Simulation summary

At the r2SCAN level, the (11-20) facet of TiNbInC (P-6m2, #187) (6.3 Å thick film) shows an electron work function of 3.63 eV.
According to optB86b-vdW, neutral Va_Ga in InGaS3 (R3c, #161) (supercell size: 40 atoms) (remark: doubtful) has a net μ_spin per cell of 0.230 μB and a largest local spin magnetic moment μ_spin of 0.030 μB.
According to PBEsol, the (100) surface of HfTiSi2 (Pmn21) (3.7 Å film) has a surface energy γ of 2.19 J m⁻².
When HgS (phase not stated) is measured, the ionisation energy is 5.9 eV (photoelectric threshold). According to PBE, the (10-10) facet of wurtzite HgS (3.7 Å thick film) has an ionization energy of 5.48 eV.